Calculated properties

As2Ba5O2 (#69) / r²SCAN with spin–orbit coupling / spin splitting of the valence band 0.00 meV / valence-band spin-splitting coefficient α 0.00 eV Å / conduction-band spin splitting 0.00 meV / linear spin-splitting coefficient of the conduction band 0.00 eV Å
CsKCeS3 (C2/c) / r²SCAN with spin–orbit coupling / spin splitting of the valence band 0.00 meV / valence-band spin-splitting coefficient α 0.00 eV Å / conduction-band spin splitting 0.00 meV / linear spin-splitting coefficient of the conduction band 0.00 eV Å
AlLuO3 (#194) / r²SCAN with spin–orbit coupling / spin splitting of the valence band 0.00 meV / valence-band spin-splitting coefficient α 0.00 eV Å / conduction-band spin splitting 0.00 meV / linear spin-splitting coefficient of the conduction band 0.00 eV Å
Cl4Fr2Ge (#139) / r²SCAN with spin–orbit coupling / spin splitting of the valence band 0.00 meV / valence-band spin-splitting coefficient α 0.00 eV Å / conduction-band spin splitting 0.00 meV / linear spin-splitting coefficient of the conduction band 0.00 eV Å